Simulation summary

According to DFT-r2SCAN, amorphous Fe43Co38B19 (remark: a learned potential made the glass) has a ρ of 7.821 g cm⁻³, an average coordination number of 12.3, a mean nearest-neighbour bond distance of 2.450 Å and a formation energy per atom of 0.00888 eV/atom. At the r²SCAN+rVV10 level, melt-quenched amorphous Ta₂O₅-SiO₂-La₂O₃ (molar ratio 64.9:24.6:10.5) (remark: a learned potential made the glass) shows a ρ of 6.859 g cm⁻³, a Young's modulus (Y) of 84.2 GPa, an avg. CN of cations of 5.63, a mean nearest-neighbour bond distance of 2.012 Å and a formation energy per atom of -3.11 eV/atom.